DFT results

We ran MACE-MPA-0 (machine-learned potential) on MgHf2N (R3m) (remark: without LO-TO splitting) and found that its highest zone-center phonon is 409 cm-1.
When CuSSbSi (R3m, No. 160) is calculated with DFT-PBEsol (remark: without LO-TO splitting), the highest zone-center phonon is 528 cm-1.
We ran DFT-PBEsol on AsBrCa₃Cl₂ (P4/mmm, No. 123) (remark: without LO-TO splitting) and found that its highest zone-center phonon is 249 cm-1.
When AlCu₄Zn (C2/m, No. 12) is calculated with DFT-PBEsol (remark: without LO-TO splitting), the highest zone-center phonon is 317 cm-1.
We ran DFT-PBEsol on Zn3HgS3Se (Amm2) (remark: without LO-TO splitting) and found that its highest zone-center phonon is 323 cm-1.
When Fe7Au9 (I4/mmm) is calculated with EAM (force field) (remark: not the ground state; doubtful: it relaxed to a cell whose proportions differ from the given one's by over 8%; without LO-TO splitting), the highest zone-center phonon is 229 cm-1.
We ran DFT-PBEsol on Cs₂HfPbSe₄ (P2/m, No. 10) (remark: without LO-TO splitting) and found that its highest zone-center phonon is 180 cm-1.
We ran DFT (LDA) on B2 TiRu (Pm-3m) (remark: without LO-TO splitting) and found that its highest zone-center phonon is 233 cm-1.
We ran DFT-PBEsol on Ti2N2S (Cmc21) (remark: without LO-TO splitting) and found that its highest zone-center phonon is 775 cm-1.
We ran DFT-r2SCAN on Hg₅PbS₂Te₄ (P3m1, No. 156) (remark: without LO-TO splitting) and found that its highest zone-center phonon is 240 cm-1.
We ran DFT-PBEsol on AlMg₃Pd₄ (I4/mmm, No. 139) (remark: without LO-TO splitting) and found that its highest zone-center phonon is 316 cm-1.
We ran DFT-PBEsol on Al₇As₈Sb (Pmm2, No. 25) (remark: without LO-TO splitting) and found that its highest zone-center phonon is 376 cm-1.
We ran DFT-HSE06 on CoRh₄ (I4/m, No. 87) (remark: without LO-TO splitting) and found that its highest zone-center phonon is 241 cm-1.
We ran r2SCAN+D3(BJ) on C₃₄H₂₈N₄ (C2/m, No. 12) (at p = 6 GPa) (remark: without LO-TO splitting) and found that its highest zone-center phonon is 3302 cm-1.
When Ti2FeN (R-3m) is calculated with DFT-PBEsol (remark: without LO-TO splitting), the highest zone-center phonon is 578 cm-1.
When IrTa₂W₂ (I4/mmm, No. 139) is calculated with DFT-PBEsol (remark: without LO-TO splitting), the highest zone-center phonon is 194 cm-1.
When Ag₂AuCdSc₄ (R3̄m, No. 166) is calculated with DFT-HSE06 (remark: without LO-TO splitting), the highest zone-center phonon is 214 cm-1.
We ran DFT-PBEsol on Mg₂Se₄Si (Fd3̄m, No. 227) (remark: without LO-TO splitting) and found that its highest zone-center phonon is 387 cm-1.
We ran optPBE-vdW on InSb₄Se₇ (P3̄m1, No. 164) (remark: without LO-TO splitting) and found that its highest zone-center phonon is 194 cm-1.
We ran PET-OMAD-S (machine-learned potential) on Ba3Au2Hg2Sb4 (P-3m1) (remark: without LO-TO splitting) and found that its highest zone-center phonon is 132 cm-1.
When Co₂FeNi₄Pd (P4̄m2, No. 115) is calculated with EAM (force field) (remark: without LO-TO splitting), the highest zone-center phonon is 299 cm-1.
We ran EAM (force field) on Al₄Cu₂W₃ (C2/m, No. 12) (remark: without LO-TO splitting) and found that its highest zone-center phonon is 287 cm-1.
When Au₆GeSr₂ (Fm3̄m, No. 225) is calculated with PET-MAD-S 1.6 (machine-learned potential) (remark: without LO-TO splitting), the highest zone-center phonon is 182 cm-1.
We ran PET-OMat-S (machine-learned potential) on Au₂GdMg (Fm3̄m, No. 225) (remark: without LO-TO splitting) and found that its highest zone-center phonon is 179 cm-1.